First-principles data

MACE-MPA-0 (machine-learned potential) run on CuAu-I-type GaSb0.5As0.5, Al_Ga, 1 out of 16 finished: energy of substitution = -0.15 eV
revPBE run on ordered Ge0.5SiSn0.5C (I-4m2, No. 119), Bi_Ge, 1 out of 5 (remark: doubtful: it includes the strain energy of another functional's geometry) finished: energy of substitution = 2.25 eV
GGA-PBEsol run on ZnBa2Ge2O7 (P-421m, No. 113), Al_Ge, 1 out of 4 finished: energy of substitution = -0.63 eV
rev-vdW-DF2 run on ordered WSe1.5Te0.5 (P3m1, No. 156), Ta_W (next to 6 Se), 1 out of 8 (remark: doubtful: it includes the strain energy of another functional's geometry) finished: energy of substitution = -1.04 eV
DFT-LDA run on zirconium carbosulfide MAX phase, P_C, 1 out of 8 (remark: doubtful: it includes the strain energy of another functional's geometry) finished: energy of substitution = 0.27 eV
r2SCAN+SOC run on ThPt2 (Fd-3m), Lu substituting for Th, 1 in 8 (remark: doubtful: it includes the strain energy of another functional's geometry) finished: energy of substitution = -0.54 eV
DFT-LDA run on OsNbLi2O6 (R3, No. 146), Pd_Li (site 1 of 2), 1 out of 8 (remark: doubtful) finished: energy of substitution = 4.55 eV
WC run on sodium lutetium sulfide (NaLuS2) (R-3m, No. 166), N_S, 1 out of 14 (remark: doubtful: it includes the strain energy of another functional's geometry) finished: energy of substitution = 3.03 eV